First-principles data

[rev-vdW-DF2] WS2 (Pa-3): density of states within about 0.4 eV of the Fermi level = 1.035 states/eV per atom, shear modulus (Hill average) = 59.80 GPa, Young's modulus (Hill average) = 158.8 GPa, energy relative to the trigonal prismatic (2H) structure = 655.0 meV/atom, Poisson's ratio (Hill average) = 0.328, longitudinal speed of sound in a polycrystal = 5.396 km/s; vs expt.: WS2 (P63/mmc): Young's modulus = 302.4 GPa (monolayer)
[PW91] hafnium oxide (Pca2₁, #29): theoretical smallest direct gap = 4.569 eV; vs expt.: HfO2 (phase not stated): smallest direct gap = 5.9 eV
[GGA-PBE] InAl₃As₄ (P4̄3m, #215): theoretical band gap = 1.15 eV
[GGA-PBEsol] TiZrHf₂O₈ (Pm, #6), under biaxial strain of +3% in the (010) plane: volume = 11.5 Å³/atom
[GGA-PBE] PZT 50/50 (P4mm, #99): volume = 14.3 Å³/atom
[PET-OMat-S (machine-learned potential)] In₈Mn₄La (I4/mmm, #139): shear modulus (Hill average) = 46.08 GPa, Young's modulus (Hill average) = 126.5 GPa, elastic constant C11 = 210.6 GPa, elastic constant C12 = 129.6 GPa, elastic constant C13 = 134.3 GPa, elastic constant C33 = 282.8 GPa
[GGA-PBEsol] rutile-type zirconia (remark: without LO-TO splitting): top optical phonon = 769 cm-1; vs expt.: ZrO2 (monoclinic, P21/c): highest zone-centre phonon = 757 cm⁻¹ (highest Raman-active mode, Raman spectroscopy)
[GGA-PBEsol] BaKH₃ (Pm3̄m, #221): lowest optical phonon at the zone centre (negative if imaginary) = -487.4 cm⁻¹